Relaxed structures from a DFT study of these cases:
- an N vacancy with added H near the interface of pseudomorphic Al0.25Ga0.75N on GaN(0001)
- an N vacancy near the interface of pseudomorphic Al0.25Ga0.75N on GaN(0001)

They can include metastable forms and reference structures, such as a clean host or a free molecule. Learned potentials proposed many of the starting structures, and made any amorphous part.

A periodic cell (Al20Ga140HN159, charge +1, net moment 1 μB), relaxed in r2SCAN:
320
Lattice="12.7344 0 0 0 11.0283 0 0 0 25.7721" pbc="T T T"
N 3.18 1.84 0.67
N 6.363 1.841 0.714
N 9.547 1.84 0.668
N 12.731 1.842 0.715
N 1.586 4.596 0.715
N 4.773 4.596 0.714
N 7.953 4.596 0.714
N 11.14 4.596 0.715
N 3.179 7.356 0.714
N 6.363 7.354 0.668
N 9.547 7.356 0.713
N 12.73 7.354 0.669
N 1.59 10.11 0.715
N 4.77 10.11 0.715
N 7.956 10.11 0.713
N 11.137 10.11 0.713
Ga 1.593 0.924 1.338
Ga 4.766 0.924 1.338
Ga 7.96 0.924 1.336
Ga 11.133 0.924 1.337
Ga 3.179 3.672 1.338
Ga 6.362 3.678 1.348
Ga 9.546 3.672 1.337
Ga 12.73 3.678 1.35
Ga 1.583 6.438 1.338
Ga 4.776 6.438 1.337
Ga 7.949 6.439 1.336
Ga 11.143 6.438 1.337
Ga 3.179 9.192 1.35
Ga 6.363 9.186 1.337
Ga 9.546 9.193 1.347
Ga 12.73 9.187 1.337
N 1.587 0.924 3.296
N 4.766 0.923 3.295
N 7.953 0.923 3.293
N 11.134 0.924 3.294
N 3.175 3.677 3.296
N 6.358 3.679 3.3
N 9.543 3.678 3.294
N 12.727 3.68 3.303
N 1.583 6.437 3.295
N 4.769 6.438 3.294
N 7.949 6.439 3.292
N 11.137 6.439 3.295
N 3.176 9.194 3.303
N 6.36 9.192 3.294
N 9.544 9.196 3.3
N 12.728 9.193 3.294
Ga 3.177 1.841 3.932
Ga 6.359 1.841 3.926
Ga 9.543 1.84 3.927
Ga 12.727 1.841 3.928
Ga 1.585 4.599 3.928
Ga 4.766 4.6 3.927
Ga 7.95 4.6 3.923
Ga 11.133 4.6 3.926
Ga 3.176 7.355 3.928
Ga 6.359 7.356 3.93
Ga 9.541 7.357 3.923
Ga 12.728 7.357 3.928
Ga 1.584 10.114 3.929
Ga 4.769 10.113 3.928
Ga 7.95 10.114 3.927
Ga 11.136 10.114 3.927
N 3.174 1.843 5.891
N 6.357 1.843 5.885
N 9.541 1.84 5.884
N 12.725 1.843 5.889
N 1.581 4.601 5.889
N 4.762 4.601 5.886
N 7.944 4.602 5.88
N 11.13 4.603 5.887
N 3.173 7.357 5.887
N 6.355 7.358 5.887
N 9.537 7.362 5.881
N 12.727 7.361 5.885
N 1.583 10.115 5.889
N 4.765 10.114 5.887
N 7.948 10.115 5.885
N 11.134 10.116 5.886
Ga 1.583 0.924 6.518
Ga 4.767 0.923 6.518
Ga 7.947 0.924 6.516
Ga 11.132 0.924 6.515
Ga 3.173 3.681 6.517
Ga 6.354 3.681 6.514
Ga 9.531 3.679 6.502
Ga 12.723 3.682 6.512
Ga 1.582 6.44 6.516
Ga 4.764 6.439 6.518
Ga 7.947 6.44 6.512
Ga 11.13 6.448 6.503
Ga 3.175 9.195 6.519
Ga 6.357 9.196 6.517
Ga 9.54 9.199 6.516
Ga 12.725 9.198 6.518
N 1.58 0.926 8.482
N 4.764 0.923 8.477
N 7.947 0.926 8.475
N 11.133 0.927 8.479
N 3.167 3.681 8.481
N 6.348 3.681 8.475
N 9.521 3.678 8.459
N 12.714 3.687 8.484
N 1.579 6.438 8.479
N 4.761 6.439 8.477
N 7.945 6.442 8.471
N 11.127 6.458 8.46
N 3.172 9.194 8.482
N 6.356 9.197 8.476
N 9.54 9.205 8.477
N 12.724 9.199 8.479
Ga 11.099 4.62 9.049
Ga 3.177 1.841 9.107
Ga 6.356 1.842 9.107
Ga 9.538 1.843 9.102
Ga 12.723 1.841 9.096
Ga 1.582 4.604 9.095
Ga 4.761 4.603 9.107
Ga 7.937 4.605 9.098
Ga 3.172 7.356 9.113
Ga 6.353 7.36 9.105
Ga 9.532 7.367 9.099
Ga 12.723 7.361 9.103
Ga 1.581 10.114 9.11
Ga 4.766 10.114 9.11
Ga 7.945 10.119 9.108
Ga 11.134 10.118 9.112
N 11.068 4.64 11.001
N 3.179 1.839 11.064
N 6.359 1.84 11.068
N 9.548 1.846 11.063
N 12.728 1.862 11.089
N 1.565 4.591 11.087
N 4.752 4.6 11.067
N 7.933 4.608 11.059
N 3.164 7.344 11.077
N 6.351 7.358 11.062
N 9.529 7.373 11.061
N 12.725 7.356 11.065
N 1.58 10.118 11.071
N 4.767 10.11 11.07
N 7.946 10.121 11.067
N 11.143 10.128 11.077
Ga 12.653 3.724 11.527
Ga 1.597 0.924 11.704
Ga 4.772 0.917 11.706
Ga 7.953 0.927 11.704
Ga 11.137 0.935 11.715
Ga 3.175 3.668 11.703
Ga 6.348 3.679 11.688
Ga 9.513 3.683 11.678
Ga 1.574 6.432 11.716
Ga 4.766 6.436 11.705
Ga 7.941 6.446 11.698
Ga 11.118 6.465 11.679
Ga 3.175 9.189 11.694
Ga 6.36 9.193 11.705
Ga 9.54 9.211 11.69
Ga 12.729 9.195 11.707
H 12.265 3.961 13.241
N 9.523 3.643 13.646
N 6.369 3.669 13.637
N 11.153 6.483 13.647
N 3.185 9.16 13.644
N 9.56 9.219 13.64
N 1.664 0.901 13.663
N 4.76 0.922 13.668
N 8.009 0.943 13.666
N 11.167 0.989 13.682
N 3.222 3.616 13.662
N 1.536 6.377 13.683
N 4.805 6.443 13.668
N 7.925 6.459 13.662
N 0.006 9.143 13.67
N 6.373 9.154 13.666
Al 3.211 1.818 14.283
Ga 6.379 1.832 14.286
Al 9.565 1.845 14.276
Ga 4.8 4.595 14.292
Ga 7.934 4.606 14.284
Ga 11.012 4.675 14.261
Ga 3.182 7.326 14.292
Al 12.732 7.339 14.278
Al 6.363 7.356 14.273
Ga 9.529 7.388 14.284
Ga 1.606 10.073 14.294
Ga 4.779 10.095 14.288
Ga 7.958 10.119 14.287
Ga 11.159 10.118 14.29
Ga 0.098 1.781 14.363
Ga 1.682 4.538 14.363
N 3.195 1.83 16.173
N 9.561 1.835 16.165
N 6.376 1.87 16.24
N 4.817 4.571 16.244
N 7.939 4.575 16.236
N 11.199 4.564 16.183
N 0.006 7.347 16.166
N 6.37 7.348 16.165
N 3.187 7.379 16.242
N 9.556 7.385 16.235
N 1.631 10.082 16.246
N 4.749 10.084 16.241
N 7.995 10.089 16.24
N 11.118 10.089 16.24
N 0.015 1.851 16.285
N 1.585 4.574 16.285
Al 0.016 3.665 16.844
Al 6.379 3.67 16.849
Ga 9.556 3.66 16.844
Ga 11.157 6.439 16.845
Al 9.554 9.188 16.846
Ga 1.628 0.903 16.879
Ga 4.785 0.912 16.855
Ga 7.971 0.918 16.852
Ga 11.131 0.91 16.867
Ga 3.214 3.65 16.878
Ga 1.592 6.446 16.868
Ga 4.789 6.432 16.856
Ga 7.955 6.436 16.851
Ga 0.004 9.18 16.856
Al 3.193 9.181 16.851
Ga 6.373 9.178 16.852
N 0.001 3.674 18.729
N 6.374 3.673 18.735
N 3.188 9.185 18.737
N 9.556 9.187 18.733
N 1.634 0.931 18.819
N 4.75 0.933 18.806
N 7.999 0.936 18.803
N 11.113 0.933 18.811
N 3.193 3.631 18.819
N 9.561 3.638 18.792
N 4.813 6.448 18.806
N 7.93 6.449 18.801
N 11.18 6.444 18.793
N 1.563 6.45 18.813
N 0.003 9.148 18.806
N 6.373 9.149 18.804
Ga 0.005 1.842 19.417
Al 3.194 1.831 19.426
Ga 6.374 1.841 19.417
Al 9.555 1.837 19.414
Ga 1.59 4.588 19.417
Ga 4.791 4.59 19.422
Ga 7.96 4.59 19.413
Ga 11.154 4.588 19.418
Al 0.002 7.348 19.415
Al 6.372 7.35 19.413
Ga 3.19 7.356 19.422
Ga 9.554 7.355 19.412
Ga 1.603 10.096 19.423
Ga 4.775 10.101 19.418
Ga 7.97 10.103 19.414
Ga 11.14 10.1 19.42
N 3.188 1.835 21.307
N 9.553 1.839 21.298
N 0 7.349 21.299
N 6.37 7.35 21.298
N 0.003 1.875 21.368
N 6.37 1.874 21.369
N 1.561 4.573 21.369
N 4.812 4.575 21.372
N 7.93 4.574 21.365
N 11.178 4.574 21.368
N 3.186 7.388 21.372
N 9.554 7.388 21.365
N 1.626 10.086 21.373
N 4.745 10.088 21.37
N 7.994 10.089 21.367
N 11.112 10.088 21.37
Ga 1.6 0.92 21.98
Ga 4.773 0.92 21.981
Ga 7.968 0.921 21.977
Ga 11.137 0.922 21.977
Al 0.002 3.674 21.979
Ga 3.186 3.667 21.98
Al 6.371 3.674 21.978
Ga 9.552 3.667 21.979
Ga 1.586 6.435 21.978
Ga 4.785 6.436 21.98
Ga 7.955 6.435 21.976
Ga 11.15 6.435 21.979
Ga 0.001 9.18 21.98
Al 3.186 9.188 21.98
Ga 6.37 9.181 21.977
Al 9.552 9.188 21.977
N 1.625 0.939 23.932
N 4.74 0.939 23.933
N 7.993 0.939 23.93
N 11.107 0.939 23.93
N 3.183 3.636 23.932
N 9.55 3.636 23.93
N 6.367 3.676 23.867
N 12.733 3.676 23.868
N 1.555 6.453 23.931
N 4.809 6.453 23.931
N 7.923 6.453 23.929
N 11.176 6.453 23.931
N -0.001 9.149 23.932
N 3.183 9.19 23.869
N 6.366 9.15 23.93
N 9.55 9.19 23.866
Ga -0.001 1.842 24.535
Al 3.183 1.838 24.544
Ga 6.367 1.843 24.535
Al 9.55 1.838 24.543
Ga 1.587 4.593 24.536
Ga 4.779 4.593 24.535
Ga 7.954 4.593 24.535
Ga 11.145 4.593 24.536
Ga 3.182 7.356 24.535
Al 6.366 7.353 24.543
Ga 9.549 7.357 24.534
Al 12.733 7.352 24.544
Ga 1.595 10.107 24.536
Ga 4.771 10.107 24.536
Ga 7.962 10.107 24.534
Ga 11.137 10.107 24.534

A periodic cell (Al20Ga140HN159, charge +1, net moment 1 μB), relaxed in r2SCAN:
320
Lattice="12.7344 0 0 0 11.0283 0 0 0 25.7721" pbc="T T T"
N 3.18 1.84 0.668
N 6.364 1.842 0.714
N 9.547 1.84 0.669
N 12.73 1.842 0.715
N 1.586 4.596 0.715
N 4.773 4.596 0.713
N 7.954 4.596 0.714
N 11.141 4.596 0.715
N 3.18 7.356 0.713
N 6.364 7.354 0.668
N 9.547 7.356 0.714
N 12.731 7.354 0.669
N 1.589 10.111 0.713
N 4.77 10.11 0.713
N 7.957 10.11 0.715
N 11.137 10.111 0.715
Ga 1.593 0.924 1.337
Ga 4.767 0.924 1.336
Ga 7.96 0.924 1.337
Ga 11.133 0.924 1.338
Ga 3.18 3.672 1.337
Ga 6.364 3.678 1.348
Ga 9.547 3.672 1.338
Ga 12.731 3.678 1.35
Ga 1.583 6.439 1.337
Ga 4.777 6.439 1.336
Ga 7.95 6.438 1.337
Ga 11.144 6.438 1.337
Ga 3.18 9.193 1.348
Ga 6.364 9.187 1.337
Ga 9.547 9.192 1.349
Ga 12.73 9.187 1.337
N 1.59 0.924 3.294
N 4.772 0.924 3.293
N 7.959 0.924 3.295
N 11.138 0.924 3.296
N 3.182 3.678 3.294
N 6.367 3.68 3.3
N 9.549 3.678 3.295
N 12.732 3.68 3.303
N 1.588 6.439 3.294
N 4.776 6.439 3.292
N 7.955 6.438 3.294
N 11.142 6.438 3.295
N 3.181 9.196 3.3
N 6.365 9.193 3.293
N 9.549 9.194 3.302
N 12.731 9.193 3.294
Ga 3.182 1.841 3.928
Ga 6.365 1.841 3.926
Ga 9.548 1.842 3.932
Ga 12.732 1.841 3.928
Ga 1.591 4.601 3.926
Ga 4.775 4.601 3.923
Ga 7.959 4.6 3.927
Ga 11.14 4.6 3.927
Ga 3.184 7.358 3.923
Ga 6.366 7.357 3.93
Ga 9.548 7.356 3.928
Ga 12.731 7.358 3.928
Ga 1.589 10.114 3.927
Ga 4.775 10.114 3.926
Ga 7.956 10.114 3.928
Ga 11.141 10.114 3.929
N -0.001 1.844 5.889
N 3.183 1.841 5.884
N 6.367 1.843 5.885
N 9.55 1.844 5.891
N 1.594 4.603 5.887
N 4.78 4.603 5.88
N 7.961 4.602 5.886
N 11.143 4.602 5.889
N 3.187 7.362 5.881
N 6.369 7.359 5.886
N 9.551 7.358 5.887
N 12.731 7.361 5.885
N 1.59 10.117 5.886
N 4.776 10.116 5.885
N 7.959 10.115 5.886
N 11.141 10.116 5.889
Ga 1.591 0.925 6.516
Ga 4.777 0.924 6.516
Ga 7.957 0.923 6.517
Ga 11.141 0.925 6.518
Ga 0.001 3.683 6.512
Ga 3.192 3.68 6.503
Ga 6.37 3.682 6.514
Ga 9.55 3.682 6.516
Ga 1.594 6.449 6.504
Ga 4.777 6.441 6.512
Ga 7.96 6.439 6.517
Ga 11.142 6.441 6.515
Ga -0.001 9.199 6.518
Ga 3.184 9.2 6.515
Ga 6.367 9.197 6.517
Ga 9.549 9.196 6.519
N 1.59 0.928 8.48
N 4.776 0.927 8.475
N 7.959 0.924 8.476
N 11.144 0.927 8.482
N 0.009 3.688 8.484
N 3.201 3.679 8.459
N 6.374 3.682 8.475
N 9.555 3.682 8.48
N 4.778 6.443 8.471
N 7.962 6.44 8.477
N 11.144 6.44 8.479
N 1.596 6.459 8.46
N 0 9.2 8.479
N 3.183 9.206 8.477
N 6.367 9.198 8.475
N 9.551 9.195 8.481
Ga 0.001 1.843 9.097
Ga 3.186 1.845 9.102
Ga 6.368 1.843 9.107
Ga 9.547 1.842 9.106
Ga 1.624 4.621 9.05
Ga 4.786 4.606 9.098
Ga 7.962 4.604 9.106
Ga 11.141 4.605 9.094
Ga 0.001 7.363 9.103
Ga 3.192 7.368 9.1
Ga 6.37 7.361 9.104
Ga 9.552 7.357 9.112
Ga 1.59 10.119 9.112
Ga 4.779 10.12 9.107
Ga 7.957 10.115 9.11
Ga 11.142 10.115 9.11
N 1.655 4.641 11.003
N 3.177 1.847 11.063
N 6.366 1.841 11.068
N 9.546 1.84 11.064
N 12.731 1.864 11.091
N 4.791 4.61 11.059
N 7.973 4.601 11.066
N 11.158 4.593 11.086
N 9.561 7.346 11.075
N -0.001 7.358 11.065
N 3.196 7.375 11.061
N 6.374 7.359 11.062
N 1.582 10.13 11.077
N 4.779 10.123 11.067
N 7.958 10.111 11.07
N 11.145 10.119 11.07
Ga 0.069 3.726 11.529
Ga 1.588 0.937 11.716
Ga 4.772 0.928 11.704
Ga 7.953 0.918 11.706
Ga 11.128 0.924 11.704
Ga 3.212 3.684 11.678
Ga 6.376 3.68 11.687
Ga 9.549 3.668 11.701
Ga 4.783 6.447 11.698
Ga 7.959 6.437 11.704
Ga 11.15 6.434 11.714
Ga 1.607 6.467 11.679
Ga 3.184 9.212 11.69
Ga 6.365 9.194 11.705
Ga 9.55 9.19 11.693
Ga 12.73 9.196 11.707
H 0.453 3.977 13.245
N 3.202 3.644 13.646
N 6.357 3.67 13.637
N 1.575 6.487 13.647
N 3.167 9.222 13.64
N 9.541 9.159 13.643
N 4.718 0.945 13.666
N 7.966 0.923 13.668
N 11.061 0.9 13.663
N 1.559 0.991 13.682
N 9.506 3.616 13.661
N 7.922 6.443 13.668
N 11.191 6.378 13.682
N 4.802 6.46 13.662
N 12.721 9.144 13.669
N 6.354 9.155 13.666
Al 3.161 1.845 14.277
Ga 6.348 1.833 14.286
Al 9.516 1.817 14.282
Ga 4.792 4.607 14.284
Ga 7.926 4.595 14.292
Ga 1.713 4.678 14.261
Ga 9.544 7.326 14.292
Al 12.73 7.341 14.278
Ga 3.199 7.39 14.284
Al 6.364 7.357 14.273
Ga 1.568 10.12 14.29
Ga 4.769 10.12 14.287
Ga 7.948 10.095 14.287
Ga 11.12 10.073 14.294
Ga 12.628 1.782 14.362
Ga 11.043 4.541 14.361
N 3.168 1.835 16.165
N 9.534 1.83 16.172
N 6.352 1.871 16.24
N 1.529 4.565 16.183
N 4.79 4.576 16.236
N 7.912 4.571 16.243
N 6.359 7.348 16.165
N 12.723 7.348 16.166
N 3.173 7.386 16.235
N 9.542 7.378 16.242
N 1.611 10.089 16.24
N 4.734 10.089 16.24
N 7.979 10.084 16.241
N 11.098 10.081 16.245
N 12.714 1.851 16.285
N 11.145 4.574 16.282
Ga 3.172 3.66 16.844
Al 6.35 3.671 16.849
Al 12.713 3.665 16.844
Ga 1.572 6.439 16.845
Al 3.174 9.189 16.846
Ga 1.597 0.911 16.866
Ga 4.758 0.919 16.852
Ga 7.944 0.912 16.855
Ga 11.1 0.902 16.878
Ga 9.515 3.65 16.877
Ga 4.773 6.436 16.851
Ga 7.94 6.432 16.856
Ga 11.138 6.446 16.867
Ga 6.356 9.179 16.852
Al 9.535 9.181 16.851
Ga 12.724 9.181 16.856
N 6.355 3.673 18.735
N 12.728 3.674 18.729
N 3.173 9.187 18.733
N 9.54 9.184 18.737
N 1.617 0.933 18.811
N 4.731 0.936 18.803
N 7.98 0.934 18.806
N 11.095 0.931 18.819
N 3.168 3.638 18.792
N 9.537 3.631 18.818
N 1.55 6.444 18.793
N 4.799 6.449 18.801
N 7.916 6.448 18.806
N 11.167 6.45 18.812
N 6.357 9.149 18.804
N 12.726 9.148 18.806
Al 3.175 1.837 19.414
Ga 6.356 1.841 19.417
Al 9.536 1.831 19.425
Ga 12.725 1.842 19.417
Ga 1.575 4.588 19.418
Ga 4.77 4.59 19.413
Ga 7.938 4.59 19.422
Ga 11.14 4.588 19.417
Al 12.728 7.348 19.415
Ga 3.175 7.356 19.412
Al 6.358 7.35 19.413
Ga 9.539 7.355 19.421
Ga 1.59 10.101 19.42
Ga 4.76 10.103 19.415
Ga 7.954 10.101 19.417
Ga 11.126 10.096 19.423
N 3.176 1.839 21.298
N 9.542 1.835 21.306
N 12.73 7.349 21.298
N 6.359 7.35 21.298
N 6.359 1.874 21.369
N 12.727 1.875 21.368
N 1.551 4.574 21.367
N 4.799 4.574 21.365
N 7.917 4.575 21.372
N 11.169 4.573 21.368
N 3.175 7.388 21.365
N 9.544 7.388 21.372
N 1.617 10.088 21.37
N 4.735 10.089 21.367
N 7.984 10.088 21.37
N 11.103 10.086 21.373
Ga 1.592 0.922 21.977
Ga 4.761 0.921 21.977
Ga 7.956 0.92 21.98
Ga 11.129 0.92 21.979
Ga 3.176 3.667 21.978
Al 6.358 3.674 21.978
Ga 9.543 3.667 21.979
Al 12.727 3.674 21.979
Ga 1.579 6.435 21.978
Ga 4.774 6.436 21.976
Ga 7.944 6.436 21.979
Ga 11.143 6.435 21.977
Al 3.177 9.188 21.977
Ga 6.359 9.181 21.977
Al 9.543 9.188 21.98
Ga 12.728 9.18 21.98
N 1.621 0.94 23.93
N 4.734 0.939 23.93
N 7.988 0.939 23.932
N 11.103 0.939 23.931
N 3.178 3.636 23.93
N 9.545 3.636 23.931
N 6.361 3.676 23.867
N 12.729 3.676 23.868
N 1.552 6.453 23.93
N 4.804 6.453 23.929
N 7.919 6.453 23.931
N 11.172 6.453 23.93
N 12.729 9.15 23.931
N 3.178 9.19 23.866
N 6.361 9.15 23.93
N 9.545 9.19 23.869
Al 3.178 1.838 24.543
Ga 6.361 1.843 24.535
Al 9.546 1.838 24.544
Ga 12.729 1.843 24.535
Ga 1.582 4.593 24.535
Ga 4.774 4.593 24.535
Ga 7.949 4.593 24.535
Ga 11.141 4.593 24.536
Ga 3.179 7.357 24.534
Al 6.362 7.353 24.543
Ga 9.546 7.357 24.535
Al 12.729 7.352 24.544
Ga 1.591 10.107 24.534
Ga 4.766 10.107 24.534
Ga 7.957 10.107 24.536
Ga 11.133 10.107 24.535

A periodic cell (Al20Ga140HN159), relaxed in r2SCAN:
320
Lattice="12.7344 0 0 0 11.0283 0 0 0 25.7721" pbc="T T T"
N 3.178 1.84 0.666
N 6.361 1.842 0.711
N 9.545 1.841 0.665
N 12.729 1.843 0.711
N 1.585 4.597 0.711
N 4.771 4.597 0.711
N 7.951 4.597 0.711
N 11.139 4.597 0.711
N 3.178 7.357 0.711
N 6.361 7.356 0.665
N 9.545 7.358 0.71
N 12.729 7.355 0.666
N 1.589 10.111 0.711
N 4.768 10.111 0.713
N 7.954 10.111 0.71
N 11.136 10.111 0.709
Ga 1.591 0.925 1.335
Ga 4.764 0.924 1.336
Ga 7.957 0.925 1.333
Ga 11.132 0.925 1.333
Ga 3.177 3.673 1.335
Ga 6.36 3.679 1.345
Ga 9.544 3.673 1.333
Ga 12.728 3.679 1.346
Ga 1.581 6.439 1.334
Ga 4.774 6.439 1.335
Ga 7.947 6.44 1.332
Ga 11.141 6.44 1.333
Ga 3.178 9.193 1.348
Ga 6.361 9.187 1.336
Ga 9.545 9.195 1.345
Ga 12.729 9.188 1.333
N 1.584 0.925 3.292
N 4.763 0.925 3.292
N 7.949 0.925 3.289
N 11.132 0.925 3.289
N 3.172 3.679 3.291
N 6.354 3.681 3.297
N 9.539 3.679 3.289
N 12.724 3.682 3.298
N 1.581 6.439 3.29
N 4.766 6.44 3.291
N 7.944 6.441 3.287
N 11.134 6.442 3.29
N 3.173 9.196 3.3
N 6.356 9.194 3.292
N 9.54 9.199 3.296
N 12.725 9.196 3.289
Ga 3.173 1.843 3.933
Ga 6.356 1.842 3.928
Ga 9.54 1.841 3.925
Ga 12.724 1.842 3.926
Ga 1.582 4.602 3.926
Ga 4.762 4.602 3.928
Ga 7.945 4.603 3.92
Ga 11.13 4.602 3.923
Ga 3.173 7.357 3.929
Ga 6.354 7.359 3.931
Ga 9.537 7.361 3.921
Ga 12.726 7.361 3.926
Ga 1.581 10.116 3.93
Ga 4.765 10.115 3.93
Ga 7.947 10.116 3.928
Ga 11.134 10.116 3.927
N 3.17 1.845 5.888
N 6.352 1.845 5.883
N 9.536 1.84 5.877
N 12.721 1.845 5.883
N 1.577 4.604 5.883
N 4.756 4.604 5.884
N 7.936 4.607 5.873
N 11.123 4.606 5.88
N 3.168 7.36 5.885
N 6.349 7.361 5.886
N 9.53 7.367 5.874
N 12.725 7.366 5.878
N 1.579 10.118 5.887
N 4.761 10.116 5.886
N 7.943 10.118 5.883
N 11.131 10.118 5.883
Ga 1.578 0.927 6.522
Ga 4.762 0.925 6.524
Ga 7.943 0.927 6.52
Ga 11.129 0.927 6.518
Ga 3.167 3.683 6.521
Ga 6.347 3.684 6.518
Ga 9.522 3.68 6.495
Ga 12.718 3.685 6.51
Ga 1.577 6.442 6.518
Ga 4.758 6.441 6.524
Ga 7.942 6.443 6.514
Ga 11.125 6.456 6.496
Ga 3.169 9.197 6.526
Ga 6.352 9.199 6.522
Ga 9.536 9.204 6.52
Ga 12.721 9.201 6.524
N 9.505 3.677 8.441
N 11.12 6.474 8.442
N 1.575 0.929 8.48
N 4.759 0.924 8.478
N 7.943 0.93 8.475
N 11.129 0.932 8.475
N 3.16 3.683 8.477
N 6.339 3.684 8.474
N 12.705 3.692 8.472
N 1.572 6.44 8.475
N 4.753 6.441 8.479
N 7.939 6.446 8.469
N 3.166 9.194 8.484
N 6.351 9.2 8.477
N 9.536 9.213 8.477
N 12.719 9.203 8.479
Ga 11.081 4.631 9.021
Ga 3.17 1.844 9.117
Ga 6.351 1.845 9.114
Ga 9.536 1.849 9.107
Ga 12.719 1.848 9.104
Ga 1.573 4.606 9.102
Ga 4.75 4.604 9.117
Ga 7.93 4.608 9.102
Ga 3.161 7.355 9.126
Ga 6.346 7.362 9.112
Ga 9.527 7.374 9.104
Ga 12.717 7.364 9.11
Ga 1.576 10.119 9.121
Ga 4.759 10.115 9.119
Ga 7.94 10.123 9.115
Ga 11.131 10.126 9.123
N 11.03 4.663 10.941
N 3.176 1.839 11.066
N 6.356 1.842 11.07
N 9.549 1.853 11.063
N 12.728 1.875 11.083
N 1.554 4.587 11.08
N 4.74 4.6 11.069
N 7.92 4.614 11.057
N 3.15 7.339 11.083
N 6.342 7.361 11.064
N 9.519 7.387 11.06
N 12.719 7.356 11.065
N 1.576 10.122 11.074
N 4.76 10.107 11.075
N 7.942 10.128 11.07
N 11.143 10.141 11.083
Ga 12.618 3.745 11.514
Ga 1.592 0.93 11.731
Ga 4.768 0.917 11.714
Ga 7.956 0.935 11.711
Ga 11.148 0.953 11.743
Ga 3.162 3.666 11.728
Ga 6.338 3.683 11.697
Ga 9.509 3.695 11.675
Ga 1.56 6.415 11.745
Ga 4.755 6.434 11.716
Ga 7.936 6.451 11.702
Ga 11.107 6.466 11.677
Ga 3.165 9.183 11.709
Ga 6.356 9.196 11.711
Ga 9.542 9.223 11.7
Ga 12.727 9.195 11.718
H 12.065 4.094 13.052
N 6.369 3.671 13.643
N 9.508 3.652 13.645
N 11.137 6.501 13.646
N 9.572 9.241 13.647
N 1.687 0.883 13.674
N 4.779 0.906 13.672
N 8.022 0.95 13.669
N 11.211 1.035 13.697
N 3.243 3.601 13.672
N 1.513 6.317 13.699
N 4.803 6.438 13.673
N 7.923 6.467 13.664
N 0.009 9.137 13.675
N 3.181 9.132 13.654
N 6.378 9.153 13.67
Ga 11.015 4.679 14.247
Al 3.227 1.806 14.28
Ga 6.388 1.833 14.287
Al 9.591 1.853 14.275
Ga 4.781 4.586 14.295
Ga 7.931 4.609 14.284
Al 0.001 7.324 14.277
Ga 3.148 7.279 14.292
Al 6.357 7.354 14.274
Ga 9.531 7.405 14.283
Ga 1.606 10.082 14.296
Ga 4.773 10.078 14.289
Ga 7.965 10.126 14.287
Ga 11.187 10.164 14.289
Ga 0.199 2 14.356
Ga 1.539 4.337 14.356
N 3.204 1.824 16.178
N 9.569 1.835 16.167
N 6.383 1.869 16.244
N 7.942 4.576 16.24
N 11.203 4.564 16.18
N 0.009 7.343 16.169
N 6.372 7.347 16.168
N 3.189 7.372 16.246
N 9.557 7.387 16.238
N 4.752 10.078 16.245
N 7.998 10.09 16.243
N 11.123 10.089 16.242
N 0.026 1.84 16.318
N 1.599 4.569 16.317
N 4.825 4.569 16.251
N 1.636 10.073 16.252
Ga 7.98 0.921 16.848
Al 0.029 3.658 16.846
Al 6.382 3.67 16.848
Ga 9.565 3.661 16.838
Ga 7.958 6.436 16.847
Ga 11.161 6.435 16.838
Ga 0.009 9.176 16.849
Al 3.194 9.172 16.846
Ga 6.376 9.178 16.849
Al 9.562 9.191 16.841
Ga 1.625 0.898 16.873
Ga 4.787 0.91 16.852
Ga 11.155 0.914 16.856
Ga 3.213 3.653 16.874
Ga 1.597 6.424 16.857
Ga 4.787 6.427 16.852
N -0.001 3.675 18.741
N 6.379 3.671 18.738
N 3.193 9.181 18.739
N 9.558 9.186 18.733
N 1.642 0.926 18.827
N 4.755 0.93 18.809
N 8.002 0.935 18.805
N 11.113 0.93 18.815
N 3.2 3.626 18.827
N 9.563 3.637 18.793
N 4.816 6.446 18.809
N 7.933 6.448 18.803
N 11.18 6.443 18.793
N 1.565 6.451 18.817
N 0.005 9.146 18.807
N 6.376 9.147 18.805
Ga 0.008 1.838 19.406
Al 3.198 1.828 19.423
Ga 6.377 1.839 19.412
Al 9.56 1.835 19.408
Ga 1.594 4.586 19.407
Ga 4.793 4.587 19.418
Ga 7.963 4.589 19.407
Ga 11.156 4.588 19.415
Al 0.005 7.347 19.409
Al 6.373 7.348 19.409
Ga 3.19 7.352 19.415
Ga 9.557 7.355 19.405
Ga 1.606 10.094 19.417
Ga 4.777 10.098 19.412
Ga 7.973 10.103 19.408
Ga 11.143 10.101 19.413
N 3.191 1.833 21.309
N 9.554 1.839 21.297
N 0 7.348 21.298
N 6.372 7.35 21.298
N 0.004 1.873 21.368
N 6.372 1.873 21.37
N 1.563 4.572 21.369
N 4.815 4.574 21.374
N 7.931 4.574 21.365
N 11.177 4.575 21.37
N 3.188 7.387 21.373
N 9.555 7.388 21.364
N 1.628 10.084 21.374
N 4.746 10.086 21.37
N 7.996 10.089 21.367
N 11.113 10.087 21.37
Ga 1.601 0.919 21.972
Ga 4.775 0.918 21.976
Ga 7.97 0.921 21.971
Ga 11.14 0.922 21.969
Al 0.004 3.673 21.971
Ga 3.187 3.666 21.973
Al 6.372 3.674 21.974
Ga 9.554 3.667 21.974
Ga 1.587 6.433 21.97
Ga 4.786 6.435 21.974
Ga 7.956 6.435 21.97
Ga 11.15 6.435 21.973
Ga 0.002 9.179 21.973
Al 3.187 9.187 21.976
Ga 6.371 9.181 21.971
Al 9.553 9.188 21.971
N 1.625 0.939 23.93
N 4.741 0.938 23.931
N 7.993 0.939 23.928
N 11.106 0.94 23.927
N 3.183 3.636 23.93
N 9.55 3.636 23.929
N 6.367 3.676 23.866
N 12.733 3.676 23.865
N 1.555 6.453 23.928
N 4.81 6.454 23.93
N 7.923 6.453 23.927
N 11.176 6.454 23.929
N 12.733 9.149 23.93
N 3.183 9.19 23.868
N 6.367 9.15 23.928
N 9.549 9.19 23.864
Ga -0.001 1.842 24.529
Al 3.182 1.838 24.539
Ga 6.367 1.842 24.531
Al 9.55 1.838 24.539
Ga 1.587 4.593 24.53
Ga 4.778 4.593 24.53
Ga 7.954 4.594 24.53
Ga 11.145 4.593 24.53
Ga 3.182 7.356 24.53
Al 6.366 7.353 24.539
Ga 9.549 7.357 24.53
Al 12.733 7.352 24.54
Ga 1.594 10.107 24.531
Ga 4.771 10.107 24.532
Ga 7.961 10.107 24.529
Ga 11.137 10.108 24.528
